PBE run on cubic GaP, Fe-on-Ga substitution (FeGa), 1 out of 16 (remark: doubtful: the moment doesn't fit the electron count, so bands are partly filled on this k-mesh) finished: net spin magnetization integrated over the cell = 4.214 μ_B, highest spin magnetic moment among all atomic sites = 2.993 μ_B
PBE run on ordered In0.5Al0.5N in P3m1, No. 156, C-on-N substitution (CN) (site 5 of 6), 16.7% C doping (remark: doubtful) finished: net spin magnetization integrated over the cell = 0.211 μ_B, highest spin magnetic moment among all atomic sites = 0.116 μ_B
r2SCAN run on LuScSi2O7 in C2, neutral Si vacancy, 33-atom cell finished: net spin magnetization integrated over the cell = 4 μ_B, highest spin magnetic moment among all atomic sites = 0.923 μ_B
PBE+D3 run on GeSi2N4 in Imma, No. 74, C-on-N substitution (CN) (next to 1 Ge and 3 Si), 1 out of 16 finished: net spin magnetization integrated over the cell = 1 μ_B, highest spin magnetic moment among all atomic sites = 0.544 μ_B
rev-vdW-DF2 run on BN in P-6m2, No. 187, S-on-N substitution (SN) (site 1 of 2), 1 out of 18 finished: net spin magnetization integrated over the cell = 0.999 μ_B, highest spin magnetic moment among all atomic sites = 0.092 μ_B
PBEsol run on Mg2Cd4Se3Te3 in P3m1, Sb substituting for Cd (site 2 of 4), 1 in 12 (remark: doubtful: the moment doesn't fit the electron count, so bands are partly filled on this k-mesh) finished: net spin magnetization integrated over the cell = 0.778 μ_B, highest spin magnetic moment among all atomic sites = 0.186 μ_B
LDA run on Ta3CrSe8, Cl-on-Se substitution (ClSe) (site 3 of 4) in a sheet, 1 out of 24 (remark: doubtful) finished: net spin magnetization integrated over the cell = 4.45 μ_B
HSE06 run on YGa3N4 in P3m1, No. 156, Ge-on-N substitution (GeN) (site 1 of 4), 6.25% Ge doping finished: net spin magnetization integrated over the cell = 1 μ_B, highest spin magnetic moment among all atomic sites = 0.383 μ_B
PBEsol run on As2Se3, neutral As on the Se site (AsSe) (site 1 of 2) in a sheet, 30-atom host supercell finished: net spin magnetization integrated over the cell = 1 μ_B, highest spin magnetic moment among all atomic sites = 0.227 μ_B
PBE run on KNaTiF6 in F-43m, Ba substituting for K, 1 in 4 finished: net spin magnetization integrated over the cell = 1 μ_B, highest spin magnetic moment among all atomic sites = 0.183 μ_B
PBE run on cubic perovskite KMnF3 in Pm-3m, No. 221, Sr-on-K substitution (SrK), 1 out of 8 (remark: doubtful) finished: net spin magnetization integrated over the cell = 0.002 μ_B, highest spin magnetic moment among all atomic sites = 4.825 μ_B
PBE run on Mg2Zn5O7 in R3m, neutral Zn vacancy (site 3 of 5), 42-atom cell finished: net spin magnetization integrated over the cell = 1.918 μ_B, highest spin magnetic moment among all atomic sites = 0.333 μ_B
r2SCAN run on GeSiN2O in P21, Al substituting for Si, 1 in 6 finished: net spin magnetization integrated over the cell = 1 μ_B, highest spin magnetic moment among all atomic sites = 0.175 μ_B
LDA run on cubic RbCdF3 in Pm-3m, No. 221, neutral Cd vacancy defect (VCd), 40-atom host supercell (remark: doubtful: the moment doesn't fit the electron count, so bands are partly filled on this k-mesh) finished: net spin magnetization integrated over the cell = 0.955 μ_B, highest spin magnetic moment among all atomic sites = 0.059 μ_B
RPBE run on MgZn2O3 in P3m1, No. 156, N-on-O substitution (NO) (next to 3 Mg and 1 Zn), 16.7% N doping finished: net spin magnetization integrated over the cell = 0.958 μ_B, highest spin magnetic moment among all atomic sites = 0.325 μ_B
PBEsol run on O3-NaCoO2 in R-3m, No. 166, neutral Na vacancy defect (VNa), 28-atom host supercell finished: net spin magnetization integrated over the cell = 1 μ_B, highest spin magnetic moment among all atomic sites = 0.119 μ_B
PBEsol run on Ba2Hf7O16 in R-3, No. 148, neutral Hf vacancy defect (VHf) (6-fold site), 25-atom host supercell finished: net spin magnetization integrated over the cell = 4 μ_B, highest spin magnetic moment among all atomic sites = 0.441 μ_B
r2SCAN run on cubic SrCl2, neutral Sr vacancy defect (VSr), 24-atom host supercell finished: net spin magnetization integrated over the cell = 1.986 μ_B, highest spin magnetic moment among all atomic sites = 0.176 μ_B
PBE run on MgZnO2 in P-6m2, N substituting for O (next to 3 Mg and 2 Zn), 1 in 16 finished: net spin magnetization integrated over the cell = 1 μ_B, highest spin magnetic moment among all atomic sites = 0.368 μ_B
BLYP run on ordered LiTa0.5Nb0.5O3 in R3, No. 146, neutral Li vacancy defect (VLi) (site 2 of 2), 40-atom host supercell finished: net spin magnetization integrated over the cell = 1 μ_B, highest spin magnetic moment among all atomic sites = 0.133 μ_B
PBEsol run on KLiAgI3 in Pmm2, neutral Li vacancy, 24-atom cell (remark: doubtful: the moment doesn't fit the electron count, so bands are partly filled on this k-mesh) finished: net spin magnetization integrated over the cell = 0.762 μ_B, highest spin magnetic moment among all atomic sites = 0.066 μ_B
PBEsol run on ReO3-type WO3, N-on-O substitution (NO), 1 out of 24 finished: net spin magnetization integrated over the cell = 1 μ_B, highest spin magnetic moment among all atomic sites = 0.464 μ_B
WC run on Pb2AlNbO6 in P4/mmm, F substituting for O (next to 2 Al), 16.7% F (remark: doubtful) finished: net spin magnetization integrated over the cell = 0.000 μ_B, highest spin magnetic moment among all atomic sites = 0.000 μ_B
AM05 run on SrSnO3 in R-3, No. 148, Al-on-Sn substitution (AlSn), 1 out of 6 finished: net spin magnetization integrated over the cell = 1 μ_B, highest spin magnetic moment among all atomic sites = 0.163 μ_B
PBE run on Si in C2/m, No. 12, neutral monovacancy (VSi) (site 3 of 4), 48-atom host supercell (remark: doubtful: the moment doesn't fit the electron count, so bands are partly filled on this k-mesh) finished: net spin magnetization integrated over the cell = 0.749 μ_B, highest spin magnetic moment among all atomic sites = 0.122 μ_B
PBEsol run on ZrSi3O8 in P3, neutral Si vacancy (site 3 of 3), 36-atom cell finished: net spin magnetization integrated over the cell = 2 μ_B, highest spin magnetic moment among all atomic sites = 0.374 μ_B
AM05 run on rock-salt SrO in Fm-3m, K substituting for Sr, 1 in 16 finished: net spin magnetization integrated over the cell = 0.927 μ_B, highest spin magnetic moment among all atomic sites = 0.105 μ_B
LAK run on Na4HgP2 in R-3m, Ge substituting for P, 1 in 8 finished: net spin magnetization integrated over the cell = 1 μ_B, highest spin magnetic moment among all atomic sites = 0.265 μ_B
PBE run on C15 TaCo2 in Fd-3m, No. 227, Fe-on-Co substitution (FeCo), 1 out of 16 (remark: doubtful) finished: net spin magnetization integrated over the cell = 6.884 μ_B
PBE run on Ca4Te3Se in Pm-3m, neutral Se vacancy, 32-atom cell (remark: doubtful: the moment doesn't fit the electron count, so bands are partly filled on this k-mesh) finished: net spin magnetization integrated over the cell = 1.193 μ_B, highest spin magnetic moment among all atomic sites = 0.013 μ_B
LAK run on MgGeN2 in R3m, No. 160, neutral N interstitial (N_i), 28-atom host supercell finished: net spin magnetization integrated over the cell = 1 μ_B, highest spin magnetic moment among all atomic sites = 0.318 μ_B
PBE run on ordered In0.5Ga1.5O3 in R3, No. 146, Zn-on-Ga substitution (ZnGa) (site 2 of 3), 16.7% Zn doping finished: net spin magnetization integrated over the cell = 1 μ_B, highest spin magnetic moment among all atomic sites = 0.102 μ_B